DFT results

Formula & Space group & Functional & ΔHf [eV/atom] \\
\hline
Li₂MnSnCl₆ & R3, rhombohedral & r2SCAN+U & -1.62 \\
CsAg₃Cl₆ & P1, triclinic & r2SCAN+rVV10 & -0.97 \\
La₂PtCuAs₂O₂ & P4̄m2, tetragonal & r²SCAN & -2.00 \\
Rb₄Br₃F & P2/c, monoclinic & r2SCAN+rVV10 & -2.16 \\